First-principles data

When antimony replacing silicon (Sb_Si) in Si2N2O (space group Cmc21, orthorhombic) (net spin 1 μB at charge -2 and 0 μB at charge -3, in a metastable form at charge -3) is calculated with HISS (remark: one charge is never the lowest (negative U); the same atoms are lower as another defect; such values missed their lab check), the vertical defect-to-conduction-band transition energy, initial charge -3 is 2.64 eV and the vertical luminescence energy for valence-band hole capture, initial defect charge -3 is 4.79 eV.
When the hydrogen-vacancy pair (H_i–V_O) in m-HfO2 (on the O site with 4 Hf neighbours at a mean 2.20 Å, net spin 1 μB at charge 0 and 0 μB at charge -1, in a metastable form at charge 0) is calculated with HSE06 hybrid DFT (remark: one charge is never the lowest (negative U); such energies were too low in their lab check), the vertical defect-to-conduction-band transition energy, initial charge -1 is 2.57 eV.
When Hf on In's site next to a vacancy of O in bixbyite In2O3 (space group Ia-3) (on the In site with 6 O neighbours at a mean 2.19 Å, net spin 1 μB at charge +2 and 0 μB at charge +1) is calculated with HSE06 hybrid DFT (remark: the pair isn't bound at some charges; such energies were too low in their lab check), the vertical defect-to-conduction-band transition energy, initial charge +1 is 1.02 eV.
We ran DD-r2SCAN on phosphorus replacing aluminum (P_Al) in 2H-AlN (net spin 0 μB at charge +2 and 1 μB at charge +1) (remark: one charge is never the lowest (negative U); such values missed their lab check) and found that its vertical defect-to-conduction-band transition energy, initial charge +1 is 3.46 eV and its vertical luminescence energy for valence-band hole capture, initial defect charge +1 is 3.19 eV.
When the fluorine-carbon pair (F_i–C_Si) in low quartz (SiO2) (net spin 1 μB at charge -2 and 0 μB at charge -3) is calculated with DD-r2SCAN (remark: it has rearranged away from the named sites; a lower electronic state was found; the pair isn't bound at some charges; an unsure charge correction; such values missed their lab check), the vertical defect-to-conduction-band transition energy, initial charge -3 is 5.40 eV and the vertical luminescence energy for valence-band hole capture, initial defect charge -3 is 5.19 eV.
When a hydrogen interstitial (H_i) in cubic Y2O3 (space group Ia-3, cubic) (net spin 0 μB at charge +1 and 1 μB at charge 0) is calculated with HISS (remark: one charge is never the lowest (negative U); such values missed their lab check), the vertical defect-to-conduction-band transition energy, initial charge 0 is 2.08 eV.
When the zinc-nitrogen pair (Zn_Ga–N_O) in InGaZnO4 (space group P2/m, monoclinic) (with its cations ordered, on the O site with 2 Ga + 2 Zn neighbours at a mean 2.03 Å, net spin 1 μB at charge -1 and 0 μB at charge -2) is calculated with HSE06 hybrid DFT (remark: the pair isn't bound at some charges; such energies were too low in their lab check), the vertical defect-to-conduction-band transition energy, initial charge -2 is 1.45 eV and the vertical luminescence energy for valence-band hole capture, initial defect charge -2 is 1.57 eV.
When the vacancy-phosphorus pair (V_Ge–P_Si) in zinc-blende Si0.5Ge0.5 (an ordered alloy, net spin 0 μB at charge -1 and 1 μB at charge -2) is calculated with HISS (remark: the same atoms are lower as another defect; a lower electronic state was found; such values missed their lab check), the vertical defect-to-conduction-band transition energy, initial charge -2 is 0.36 eV and the vertical luminescence energy for valence-band hole capture, initial defect charge -2 is 0.99 eV.